Calculated properties

According to G0W0@ωB97X-D3(BJ)//ωB97X-D3(BJ), gaseous GeF2Cl2 (name: dichlorodifluorogermane) has an ionisation energy of occupied level 7, counted from the highest, degenerate levels grouped of 16.8 eV, an ionisation energy of occupied level 8, counted from the highest, degenerate levels grouped of 17.3 eV and an ionisation energy of occupied level 9, counted from the highest, degenerate levels grouped of 20.0 eV. According to G0W0@ωB97X-D3(BJ)//ωB97X-D3(BJ), gaseous Fe(dmbd)(CO)3 (name: tricarbonyl(2,3-dimethylbutadiene)iron) (remark: not checked against measurements) has an ionisation energy of occupied level 7, counted from the highest, degenerate levels grouped of 12.7 eV, an ionisation energy of occupied level 8, counted from the highest, degenerate levels grouped of 13.3 eV, an ionisation energy of occupied level 9, counted from the highest, degenerate levels grouped of 13.9 eV, an ionisation energy of occupied level 10, counted from the highest, degenerate levels grouped of 14.4 eV, an ionisation energy of occupied level 11, counted from the highest, degenerate levels grouped of 14.5 eV and an ionisation energy of occupied level 12, counted from the highest, degenerate levels grouped of 14.6 eV. According to G0W0@ωB97X-D3(BJ)//ωB97X-D3(BJ), gaseous Hf(OMe)4(PH3) (name: tetramethoxo(phosphine)hafnium) (remark: not checked against measurements) has an ionisation energy of occupied level 7, counted from the highest, degenerate levels grouped of 14.2 eV, an ionisation energy of occupied level 8, counted from the highest, degenerate levels grouped of 14.7 eV, an ionisation energy of occupied level 9, counted from the highest, degenerate levels grouped of 14.8 eV, an ionisation energy of occupied level 10, counted from the highest, degenerate levels grouped of 14.9 eV, an ionisation energy of occupied level 11, counted from the highest, degenerate levels grouped of 15.1 eV and an ionisation energy of occupied level 12, counted from the highest, degenerate levels grouped of 15.1 eV. According to G0W0@ωB97X-D3(BJ)//ωB97X-D3(BJ), gaseous Sc(SiH3)Cl2 (name: dichloro(silyl)scandium) (remark: not checked against measurements) has an ionisation energy of occupied level 7, counted from the highest, degenerate levels grouped of 13.4 eV, an ionisation energy of occupied level 8, counted from the highest, degenerate levels grouped of 17.4 eV and an ionisation energy of occupied level 9, counted from the highest, degenerate levels grouped of 24.5 eV. According to G0W0@ωB97X-D3(BJ)//ωB97X-D3(BJ), gaseous SiMe2F(NHSiMe3) (name: fluorodimethyl(trimethylsilylamino)silane) has an ionisation energy of occupied level 7, counted from the highest, degenerate levels grouped of 13.6 eV, an ionisation energy of occupied level 8, counted from the highest, degenerate levels grouped of 13.9 eV, an ionisation energy of occupied level 9, counted from the highest, degenerate levels grouped of 13.9 eV, an ionisation energy of occupied level 10, counted from the highest, degenerate levels grouped of 14.2 eV, an ionisation energy of occupied level 11, counted from the highest, degenerate levels grouped of 14.4 eV and an ionisation energy of occupied level 12, counted from the highest, degenerate levels grouped of 14.6 eV. At the G0W0@ωB97X-D3(BJ)//ωB97X-D3(BJ) level, gaseous MoCl(NMe2) (name: chloro(dimethylamido)molybdenum) (remark: not checked against measurements) shows an ionisation energy of occupied level 7, counted from the highest, degenerate levels grouped of 10.8 eV, an ionisation energy of occupied level 8, counted from the highest, degenerate levels grouped of 10.8 eV, an ionisation energy of occupied level 9, counted from the highest, degenerate levels grouped of 11.0 eV, an ionisation energy of occupied level 10, counted from the highest, degenerate levels grouped of 11.4 eV, an ionisation energy of occupied level 11, counted from the highest, degenerate levels grouped of 11.5 eV and an ionisation energy of occupied level 12, counted from the highest, degenerate levels grouped of 11.8 eV. At the G0W0@ωB97X-D3(BJ)//ωB97X-D3(BJ) level, gaseous TaCl4Br (name: bromotetrachlorotantalum) (remark: not checked against measurements) shows an ionisation energy of occupied level 7, counted from the highest, degenerate levels grouped of 13.7 eV, an ionisation energy of occupied level 8, counted from the highest, degenerate levels grouped of 13.9 eV, an ionisation energy of occupied level 9, counted from the highest, degenerate levels grouped of 14.3 eV, an ionisation energy of occupied level 10, counted from the highest, degenerate levels grouped of 14.9 eV, an ionisation energy of occupied level 11, counted from the highest, degenerate levels grouped of 24.7 eV and an ionisation energy of occupied level 12, counted from the highest, degenerate levels grouped of 24.9 eV. At the G0W0@ωB97X-D3(BJ)//ωB97X-D3(BJ) level, gaseous GeH3(SiMe3) (name: (trimethylsilyl)germane) shows an ionisation energy of occupied level 7, counted from the highest, degenerate levels grouped of 15.5 eV and an ionisation energy of occupied level 8, counted from the highest, degenerate levels grouped of 18.2 eV. According to G0W0@ωB97X-D3(BJ)//ωB97X-D3(BJ), gaseous WI3 (name: tungsten triiodide) (remark: not checked against measurements) has an ionisation energy of occupied level 7, counted from the highest, degenerate levels grouped of 11.1 eV, an ionisation energy of occupied level 8, counted from the highest, degenerate levels grouped of 11.4 eV, an ionisation energy of occupied level 9, counted from the highest, degenerate levels grouped of 11.8 eV, an ionisation energy of occupied level 10, counted from the highest, degenerate levels grouped of 12.4 eV, an ionisation energy of occupied level 11, counted from the highest, degenerate levels grouped of 12.7 eV and an ionisation energy of occupied level 12, counted from the highest, degenerate levels grouped of 21.2 eV. According to G0W0@ωB97X-D3(BJ)//ωB97X-D3(BJ), gaseous Sc(NHMe)3 (name: tris(methylamido)scandium) (remark: not checked against measurements) has an ionisation energy of occupied level 7, counted from the highest, degenerate levels grouped of 14.0 eV, an ionisation energy of occupied level 8, counted from the highest, degenerate levels grouped of 14.4 eV, an ionisation energy of occupied level 9, counted from the highest, degenerate levels grouped of 15.2 eV, an ionisation energy of occupied level 10, counted from the highest, degenerate levels grouped of 15.5 eV, an ionisation energy of occupied level 11, counted from the highest, degenerate levels grouped of 15.6 eV and an ionisation energy of occupied level 12, counted from the highest, degenerate levels grouped of 20.9 eV. At the G0W0@ωB97X-D3(BJ)//ωB97X-D3(BJ) level, gaseous CoCl2 (name: cobalt dichloride) (remark: not checked against measurements) shows an ionisation energy of occupied level 7, counted from the highest, degenerate levels grouped of 12.8 eV, an ionisation energy of occupied level 8, counted from the highest, degenerate levels grouped of 13.0 eV, an ionisation energy of occupied level 9, counted from the highest, degenerate levels grouped of 14.8 eV, an ionisation energy of occupied level 10, counted from the highest, degenerate levels grouped of 14.9 eV, an ionisation energy of occupied level 11, counted from the highest, degenerate levels grouped of 15.8 eV and an ionisation energy of occupied level 12, counted from the highest, degenerate levels grouped of 15.9 eV. According to G0W0@ωB97X-D3(BJ)//ωB97X-D3(BJ), gaseous TiCl3(OCH2CF3) (name: trichloro(2,2,2-trifluoroethoxo)titanium) (remark: not checked against measurements) has an ionisation energy of occupied level 7, counted from the highest, degenerate levels grouped of 13.3 eV, an ionisation energy of occupied level 8, counted from the highest, degenerate levels grouped of 13.6 eV, an ionisation energy of occupied level 9, counted from the highest, degenerate levels grouped of 15.5 eV, an ionisation energy of occupied level 10, counted from the highest, degenerate levels grouped of 15.7 eV, an ionisation energy of occupied level 11, counted from the highest, degenerate levels grouped of 16.1 eV and an ionisation energy of occupied level 12, counted from the highest, degenerate levels grouped of 17.2 eV. According to G0W0@ωB97X-D3(BJ)//ωB97X-D3(BJ), gaseous Si2Br6 (name: hexabromodisilane) has an ionisation energy of occupied level 7, counted from the highest, degenerate levels grouped of 13.8 eV, an ionisation energy of occupied level 8, counted from the highest, degenerate levels grouped of 14.0 eV, an ionisation energy of occupied level 9, counted from the highest, degenerate levels grouped of 16.6 eV and an ionisation energy of occupied level 10, counted from the highest, degenerate levels grouped of 18.2 eV. According to G0W0@ωB97X-D3(BJ)//ωB97X-D3(BJ), gaseous TiFCl (name: chlorofluorotitanium) (remark: not checked against measurements) has an ionisation energy of occupied level 7, counted from the highest, degenerate levels grouped of 15.2 eV, an ionisation energy of occupied level 8, counted from the highest, degenerate levels grouped of 24.1 eV and an ionisation energy of occupied level 9, counted from the highest, degenerate levels grouped of 35.2 eV. At the G0W0@ωB97X-D3(BJ)//ωB97X-D3(BJ) level, gaseous SeHEt (name: ethylhydridoselenium) shows an ionisation energy of occupied level 7, counted from the highest, degenerate levels grouped of 16.1 eV. According to G0W0@ωB97X-D3(BJ)//ωB97X-D3(BJ), gaseous MoH2Cl3 (name: trichlorodihydridomolybdenum) (remark: not checked against measurements) has an ionisation energy of occupied level 7, counted from the highest, degenerate levels grouped of 13.3 eV, an ionisation energy of occupied level 8, counted from the highest, degenerate levels grouped of 13.5 eV, an ionisation energy of occupied level 9, counted from the highest, degenerate levels grouped of 13.9 eV, an ionisation energy of occupied level 10, counted from the highest, degenerate levels grouped of 14.1 eV, an ionisation energy of occupied level 11, counted from the highest, degenerate levels grouped of 15.0 eV and an ionisation energy of occupied level 12, counted from the highest, degenerate levels grouped of 25.0 eV. At the G0W0@ωB97X-D3(BJ)//ωB97X-D3(BJ) level, gaseous VCl3(NHMe) (name: trichloro(methylamido)vanadium) (remark: not checked against measurements) shows an ionisation energy of occupied level 7, counted from the highest, degenerate levels grouped of 12.3 eV, an ionisation energy of occupied level 8, counted from the highest, degenerate levels grouped of 12.5 eV, an ionisation energy of occupied level 9, counted from the highest, degenerate levels grouped of 12.6 eV, an ionisation energy of occupied level 10, counted from the highest, degenerate levels grouped of 12.6 eV, an ionisation energy of occupied level 11, counted from the highest, degenerate levels grouped of 12.9 eV and an ionisation energy of occupied level 12, counted from the highest, degenerate levels grouped of 13.4 eV. At the G0W0@ωB97X-D3(BJ)//ωB97X-D3(BJ) level, gaseous SiBr2 (name: dibromosilylene) shows an ionisation energy of occupied level 7, counted from the highest, degenerate levels grouped of 16.5 eV. According to G0W0@ωB97X-D3(BJ)//ωB97X-D3(BJ), gaseous CrF3 (name: chromium trifluoride) (remark: not checked against measurements) has an ionisation energy of occupied level 7, counted from the highest, degenerate levels grouped of 16.8 eV and an ionisation energy of occupied level 8, counted from the highest, degenerate levels grouped of 36.7 eV. According to G0W0@ωB97X-D3(BJ)//ωB97X-D3(BJ), gaseous SnH(OH)2 (name: hydridodihydroxotin) (remark: not checked against measurements) has an ionisation energy of occupied level 7, counted from the highest, degenerate levels grouped of 12.4 eV, an ionisation energy of occupied level 8, counted from the highest, degenerate levels grouped of 12.9 eV, an ionisation energy of occupied level 9, counted from the highest, degenerate levels grouped of 14.1 eV, an ionisation energy of occupied level 10, counted from the highest, degenerate levels grouped of 14.6 eV, an ionisation energy of occupied level 11, counted from the highest, degenerate levels grouped of 16.3 eV and an ionisation energy of occupied level 12, counted from the highest, degenerate levels grouped of 17.5 eV. According to G0W0@ωB97X-D3(BJ)//ωB97X-D3(BJ), gaseous Mo(EtCp) (name: (ethylcyclopentadienyl)molybdenum) (remark: not checked against measurements) has an ionisation energy of occupied level 7, counted from the highest, degenerate levels grouped of 9.2 eV, an ionisation energy of occupied level 8, counted from the highest, degenerate levels grouped of 9.5 eV, an ionisation energy of occupied level 9, counted from the highest, degenerate levels grouped of 12.1 eV, an ionisation energy of occupied level 10, counted from the highest, degenerate levels grouped of 12.4 eV, an ionisation energy of occupied level 11, counted from the highest, degenerate levels grouped of 12.9 eV and an ionisation energy of occupied level 12, counted from the highest, degenerate levels grouped of 13.1 eV. According to G0W0@ωB97X-D3(BJ)//ωB97X-D3(BJ), gaseous CF3CH2 (name: 2,2,2-trifluoroethyl radical) (remark: not checked against measurements) has an ionisation energy of occupied level 7, counted from the highest, degenerate levels grouped of 16.5 eV, an ionisation energy of occupied level 8, counted from the highest, degenerate levels grouped of 16.9 eV, an ionisation energy of occupied level 9, counted from the highest, degenerate levels grouped of 17.1 eV, an ionisation energy of occupied level 10, counted from the highest, degenerate levels grouped of 19.1 eV, an ionisation energy of occupied level 11, counted from the highest, degenerate levels grouped of 20.3 eV and an ionisation energy of occupied level 12, counted from the highest, degenerate levels grouped of 22.5 eV. At the G0W0@ωB97X-D3(BJ)//ωB97X-D3(BJ) level, gaseous HfF2(NMe2) (name: (dimethylamido)difluorohafnium) (remark: not checked against measurements) shows an ionisation energy of occupied level 7, counted from the highest, degenerate levels grouped of 14.7 eV, an ionisation energy of occupied level 8, counted from the highest, degenerate levels grouped of 15.5 eV, an ionisation energy of occupied level 9, counted from the highest, degenerate levels grouped of 15.7 eV, an ionisation energy of occupied level 10, counted from the highest, degenerate levels grouped of 16.0 eV, an ionisation energy of occupied level 11, counted from the highest, degenerate levels grouped of 16.4 eV and an ionisation energy of occupied level 12, counted from the highest, degenerate levels grouped of 20.5 eV. According to G0W0@ωB97X-D3(BJ)//ωB97X-D3(BJ), gaseous RhCp(vtms) (name: (cyclopentadienyl)(vinyltrimethylsilane)rhodium) (remark: not checked against measurements) has an ionisation energy of occupied level 7, counted from the highest, degenerate levels grouped of 10.6 eV, an ionisation energy of occupied level 8, counted from the highest, degenerate levels grouped of 10.9 eV, an ionisation energy of occupied level 9, counted from the highest, degenerate levels grouped of 11.3 eV, an ionisation energy of occupied level 10, counted from the highest, degenerate levels grouped of 13.1 eV, an ionisation energy of occupied level 11, counted from the highest, degenerate levels grouped of 13.2 eV and an ionisation energy of occupied level 12, counted from the highest, degenerate levels grouped of 13.5 eV. According to G0W0@ωB97X-D3(BJ)//ωB97X-D3(BJ), gaseous RuF2Cl2 (name: dichlorodifluororuthenium) (remark: not checked against measurements; a ground state's spin is unsure) has an ionisation energy of occupied level 7, counted from the highest, degenerate levels grouped of 12.5 eV, an ionisation energy of occupied level 8, counted from the highest, degenerate levels grouped of 13.0 eV, an ionisation energy of occupied level 9, counted from the highest, degenerate levels grouped of 13.2 eV, an ionisation energy of occupied level 10, counted from the highest, degenerate levels grouped of 14.1 eV, an ionisation energy of occupied level 11, counted from the highest, degenerate levels grouped of 14.4 eV and an ionisation energy of occupied level 12, counted from the highest, degenerate levels grouped of 14.6 eV. At the G0W0@ωB97X-D3(BJ)//ωB97X-D3(BJ) level, gaseous TiCpMe2 (name: (cyclopentadienyl)dimethyltitanium) (remark: not checked against measurements) shows an ionisation energy of occupied level 7, counted from the highest, degenerate levels grouped of 13.4 eV, an ionisation energy of occupied level 8, counted from the highest, degenerate levels grouped of 13.5 eV, an ionisation energy of occupied level 9, counted from the highest, degenerate levels grouped of 14.0 eV, an ionisation energy of occupied level 10, counted from the highest, degenerate levels grouped of 17.8 eV, an ionisation energy of occupied level 11, counted from the highest, degenerate levels grouped of 18.2 eV and an ionisation energy of occupied level 12, counted from the highest, degenerate levels grouped of 21.0 eV. At the G0W0@ωB97X-D3(BJ)//ωB97X-D3(BJ) level, gaseous ReMe (name: methylrhenium) (remark: not checked against measurements) shows an ionisation energy of occupied level 7, counted from the highest, degenerate levels grouped of 22.0 eV. According to G0W0@ωB97X-D3(BJ)//ωB97X-D3(BJ), gaseous IrCp(NH3) (name: ammine(cyclopentadienyl)iridium) (remark: not checked against measurements) has an ionisation energy of occupied level 7, counted from the highest, degenerate levels grouped of 7.6 eV, an ionisation energy of occupied level 8, counted from the highest, degenerate levels grouped of 9.0 eV, an ionisation energy of occupied level 9, counted from the highest, degenerate levels grouped of 9.6 eV, an ionisation energy of occupied level 10, counted from the highest, degenerate levels grouped of 9.8 eV, an ionisation energy of occupied level 11, counted from the highest, degenerate levels grouped of 12.6 eV and an ionisation energy of occupied level 12, counted from the highest, degenerate levels grouped of 12.8 eV. At the G0W0@ωB97X-D3(BJ)//ωB97X-D3(BJ) level, gaseous WCl5(SMe2) (name: pentachloro(dimethyl sulfide)tungsten) (remark: not checked against measurements) shows an ionisation energy of occupied level 7, counted from the highest, degenerate levels grouped of 12.6 eV, an ionisation energy of occupied level 8, counted from the highest, degenerate levels grouped of 12.9 eV, an ionisation energy of occupied level 9, counted from the highest, degenerate levels grouped of 13.5 eV, an ionisation energy of occupied level 10, counted from the highest, degenerate levels grouped of 13.6 eV, an ionisation energy of occupied level 11, counted from the highest, degenerate levels grouped of 13.9 eV and an ionisation energy of occupied level 12, counted from the highest, degenerate levels grouped of 13.9 eV. At the G0W0@ωB97X-D3(BJ)//ωB97X-D3(BJ) level, gaseous SiH3(OSiMe3) (name: (trimethylsiloxy)silane) shows an ionisation energy of occupied level 7, counted from the highest, degenerate levels grouped of 14.7 eV, an ionisation energy of occupied level 8, counted from the highest, degenerate levels grouped of 14.9 eV, an ionisation energy of occupied level 9, counted from the highest, degenerate levels grouped of 16.3 eV and an ionisation energy of occupied level 10, counted from the highest, degenerate levels grouped of 18.8 eV. At the G0W0@ωB97X-D3(BJ)//ωB97X-D3(BJ) level, gaseous VO2 (name: vanadium dioxide) (remark: not checked against measurements) shows an ionisation energy of occupied level 7, counted from the highest, degenerate levels grouped of 12.7 eV, an ionisation energy of occupied level 8, counted from the highest, degenerate levels grouped of 13.1 eV, an ionisation energy of occupied level 9, counted from the highest, degenerate levels grouped of 27.0 eV and an ionisation energy of occupied level 10, counted from the highest, degenerate levels grouped of 27.5 eV. At the G0W0@ωB97X-D3(BJ)//ωB97X-D3(BJ) level, gaseous ZrCl3(O2CH) (name: trichloro(formato)zirconium) (remark: not checked against measurements) shows an ionisation energy of occupied level 7, counted from the highest, degenerate levels grouped of 13.0 eV, an ionisation energy of occupied level 8, counted from the highest, degenerate levels grouped of 13.3 eV, an ionisation energy of occupied level 9, counted from the highest, degenerate levels grouped of 13.5 eV, an ionisation energy of occupied level 10, counted from the highest, degenerate levels grouped of 13.8 eV, an ionisation energy of occupied level 11, counted from the highest, degenerate levels grouped of 16.8 eV and an ionisation energy of occupied level 12, counted from the highest, degenerate levels grouped of 17.7 eV.